GGA-PBE run on ceria (CeO2) in Fm-3m, +3% shear strain between [110] and [001] finished: ε_s = 31.8 [experimental value: unstrained CeO2 (cubic, Fm-3m): static permittivity = 26]